DFT results

| crystal | space group | case | functional | result |
|---|---|---|---|---|
| In<sub>2</sub>PBr | Pmn2<sub>1</sub> | (1 0 0) facet, 6.2 Å thick film | GGA-PBEsol | mean nearest-neighbor separation 2.697 Å; z<sub>max</sub> − z<sub>min</sub> of the slab's atomic positions 5.443 Å; shortest nearest-neighbor distance 2.651 Å |
| chalcopyrite MgSiN2 | I-42d | (110) surface, 4.9 Å film | GGA-PBEsol | mean nearest-neighbor separation 1.767 Å; z<sub>max</sub> − z<sub>min</sub> of the slab's atomic positions 3.619 Å; shortest nearest-neighbor distance 1.643 Å |
| W<sub>2</sub>Mo<sub>5</sub> | C2/m | (1 0 0) facet, 9.4 Å thick film | GGA-PBEsol | mean nearest-neighbor separation 2.564 Å; z<sub>max</sub> − z<sub>min</sub> of the slab's atomic positions 8.145 Å; shortest nearest-neighbor distance 2.450 Å |
| MgPb | - | (100)-oriented slab, approximately 11 Å thick, indexed in the ordered unit cell, with Zn on the outermost Mg sites | GGA-PBEsol | mean nearest-neighbor separation 3.055 Å; z<sub>max</sub> − z<sub>min</sub> of the atomic positions 8.150 Å; distance from a substituent to the closest unsubstituted atom of the slab 2.961 Å |
| Fe | - | (001)-oriented slab, ~10 Å thick, outermost Fe replaced by Ru | GGA-PBE | mean nearest-neighbor separation 2.475 Å; z<sub>max</sub> − z<sub>min</sub> of the atomic positions 8.749 Å; distance from a substituent to the closest unsubstituted atom of the slab 2.480 Å |
| PtTe | R-3m | (10-11) facet, 6.8 Å thick film | GGA-PBEsol | mean nearest-neighbor separation 2.585 Å; z<sub>max</sub> − z<sub>min</sub> of the slab's atomic positions 4.857 Å; shortest nearest-neighbor distance 2.547 Å |
| ordered In<sub>0.25</sub>Ga<sub>0.75</sub>Se<sub>0.5</sub>S<sub>0.5</sub> | Pm | 2D slab, 1-layer slab | PBE+D3(BJ) | mean nearest-neighbor separation 2.421 Å; z<sub>max</sub> − z<sub>min</sub> of the atomic positions 5.248 Å; unit cell dimension a 3.753 Å; unit-cell parameter b 13.00 Å |
| Ti2NCl | P-3m1 | (10-10) surface, 10.5 Å film | GGA-PBEsol | mean nearest-neighbor separation 2.130 Å; z<sub>max</sub> − z<sub>min</sub> of the slab's atomic positions 10.59 Å; shortest nearest-neighbor distance 2.003 Å |